r2SCAN meta-GGA gives Ta<sub>2</sub>AsTe (P-6m2) a net spin moment of 0.0 Bohr magnetons per atom.

r2SCAN meta-GGA predicts that Mg5ZrTa2N8 (P1) has a modulus of rigidity of 142 GPa and an E-modulus of 342 GPa.